Calculated properties

HSEsol predicts that the (110) facet of AgRuTi4 in P4/mmm (8.5 Å slab) has an electronic DOS in a window of about ±0.2 eV centered on the Fermi energy of 0.599 states/eV per atom.